First-principles data

Calculations on a neutral Al-on-Mo antisite (14-fold site) in TiNb2Mo4Al (R-3m) (32-atom cell) with HSE06 yield a density of states within about 0.4 eV of the Fermi level of 0.756 states/eV per atom.
With HSE06, we obtain for a neutral vacant niobium site (VNb) in tetragonal NbAlC (P4/nmm, no. 129) (periodic cell with 48 atoms) a density of states within about 0.4 eV of the Fermi level of 0.365 states/eV per atom.
With r2SCAN+SOC, we obtain for neutral antisite germanium on the iridium sublattice (GeIr) in tetragonal SrMgIrGe2 (I-4m2, no. 119) (periodic cell with 25 atoms) a density of states within about 0.4 eV of the Fermi level of 0.411 states/eV per atom.
With SOGGA, we obtain for trigonal HfTa3V8 (P3m1, no. 156) a density of states within about 0.4 eV of the Fermi level of 1.231 states/eV per atom.